Computed values

Formula	Space group	System	Method	Remark	Result
In2O3	-	S migration by the vacancy mechanism, bixbyite, on O's site, paired with a vacancy of O, charge +2	RPA+ on HSE06's orbitals	this method missed its lab check	three-dimensional diffusion barrier 2.44 eV
α-La2W2O9	-	La vacancy hopping, ion charge: 3, path: the easiest that leads in all three directions	r2SCAN on a learned potential's paths	-	migration energy for three-dimensional diffusion 3.21 eV
Ti5Si2.25Ga0.75	P63/mcm	random alloy	r²SCAN	-	site-averaged size of the atomic-sphere spin moment on titanium 0.09 Bohr magnetons
Ga8As7P	F-43m	C on P's site, in the growth that favours it most	r2SCAN with HSE06 band edges	-	defect formation energy E^f for a mid-gap Fermi level 1.50 eV
marcasite-type RuSb2	-	substitutional C on the Sb site, at the defect's most favorable μ limit	r2SCAN with HSE06 band edges	further charges may be stable	defect formation energy E^f for a mid-gap Fermi level 3.17 eV
monoclinic Ba2Cu2ThS5 (001) surface	C2/m	outermost layer Cu, subsurface BaS, from the bulk band edges	HSE06	-	ionisation energy 4.55 eV
β-MgMoO4	-	substitutional Li on the Mg site, 4g site at (0, 0.18, 0)	r2SCAN with HSE06 band edges	-	unpaired electron number in the q = +1 state 0.00; unpaired electron number in the q = 0 state 1; unpaired electron number in the q = -1 state 0.00
BaMn2Bi2	I4/mmm	(101) surface, ending in half a plane of Ba over Mn	r2SCAN+rVV10	-	site-projected magnetic moment of the outermost Mn atoms 4.25 Bohr magnetons
zinc-blende GaSb	F-43m	Be on Ga's site next to Zn on Ga's site	HSE06	-	pairing energy for Fermi level at the valence band maximum (positive means attraction) -0.23 eV; pairing energy for Fermi level in the middle of the gap (positive means attraction) -0.23 eV; pairing energy for Fermi level at the conduction band minimum (positive means attraction) -0.23 eV; pairing energy for neutral pair from neutral constituents (positive means attraction) -0.23 eV
monoclinic Na2BeSiO4	P21/c	substitutional N on the O site, at (0.44, 0.17, 0.93) on a 4e lattice site	DD-RSH-CAM	-	trap level E_t − E_v (0/−) 5.15 eV; trap depth E_c − E_t (0/−) 4.12 eV
hexagonal CaGaSn (10-14) surface	P63/mmc	outermost layer Ga, subsurface Sn	r²SCAN	-	surface energy per unit area 0.66 J/m^2
orthorhombic La2CuO4 (110) surface	-	outermost layer half a plane of Cu, subsurface La, from the bulk band edges	r²SCAN	-	ionisation energy 3.35 eV
trigonal ordered Ge0.5Si0.5O2	P3121	O self-interstitial	r2SCAN with HSE06 band edges	-	PL band width W(300 K) for hole capture by the -1 state 0.88 eV
Er(SeO3)Cl	Pnma	(101) surface, ending in O (out of SeO) over Se (out of SeO) and Cl	r²SCAN	-	surface energy per unit area 0.54 J/m^2
monoclinic Na8Ga2O7	P21/c	substitutional Mg on the Ga site, at (0.19, 0.72, 0.15) on a 4e lattice site	r2SCAN with HSE06 band edges	further charges may be stable	unpaired electron number in the q = 0 state 1; unpaired electron number in the q = -1 state 0.00
rutile SnO2	P42/mnm	Nb on Sn's site next to a vacancy of Sn	HSE06	the host may rearrange around Nb_Sn–v_Sn(0); Nb_Sn–v_Sn can rearrange into a lower defect	magnetic moment (q = 0) 1 Bohr magnetons